Task: estimate the r2SCAN+rVV10 result for wurtzite-structure AlN with 66.7% of its cation sites occupied by Ga (stress-free, one quasi-random Ga32Al16N48 cell) (remark: this method missed its lab check).
Answer: optical permittivity perpendicular to c 4.93 and optical permittivity along c 5.09

Q: What does DFT-PBEsol give for Sc-doped wurtzite AlN (16.7% of cations replaced), dopants in full columns along [0001] (stress-free, Al40Sc8N48 cell) (remark: the same calculation in r2SCAN+rVV10 missed its lab check)?
A: The optical permittivity perpendicular to c is 5.00 and the optical permittivity along c is 5.23.